First-principles data

| crystal | case | method | remark | result |
|---|---|---|---|---|
| bare TiN(100) surface | TiBr4 adsorbed, slab cell with a surface area of 1.16 nm² | rev-vdW-DF2//r2SCAN+rVV10 | not checked against measurements | adsorption energy of the intact molecule, negative when bound -3.79 eV |
| amorphous HfO₂ with 6.7 OH/nm² | reaction ZnEt2 → ZnEt* + Et* (ZnEt2 = diethylzinc), at a gas pressure of 10 Pa, in a 1.19 nm² simulation cell | transition-state theory on rev-vdW-DF2//r2SCAN+rVV10 | this method missed its lab check on sticking probabilities; one patch of a glass that a learned potential made; the product can fall back, so it assumes a further step that takes 1 s; with estimated vibrations | log10(r_net / s⁻¹) per site at 150 °C, competing reactions neglected -10.4; log10(r_net / s⁻¹) per site at 250 °C, competing reactions neglected -11.1; log10(r_net / s⁻¹) per site at 350 °C, competing reactions neglected -11.7; log10(r_net / s⁻¹) per site at 450 °C, competing reactions neglected -12.0 |
| amorphous SiO2 with 4.1 OH per nm² | reaction Mo(MeCp)(CO)2(NO) → Mo(MeCp)(CO)(NO)* + CO (Mo(MeCp)(CO)2(NO) = dicarbonyl(methylcyclopentadienyl)(nitrosyl)molybdenum) at a full inhibitor layer of bis(dimethylamino)dimethylsilane (bound by SiMe2(NMe2)2 + H* → SiC4H12N* + C2H7N; 2.1 per nm²), 1.45 nm² cell, gas at 10 Pa | transition-state theory on HSE06-D3(BJ)//r2SCAN+rVV10 | not checked against measurements; an unconfirmed saddle; one patch of a glass that a learned potential made; the slab has a lower form; with estimated vibrations | lg(k/s⁻¹) for the reaction starting from the adsorbed state, 250 °C -10.5 |
| bare W(110) surface | SiH2I2 adsorbed on a full inhibitor layer of aniline (bound by aniline → C6H6N* + ½ H2; 2.7 per nm²), less one molecule per cell,, slab cell with a surface area of 1.48 nm² | rev-vdW-DF2//r2SCAN+rVV10 | not checked against measurements | adsorption energy of the intact molecule, negative when bound -3.53 eV |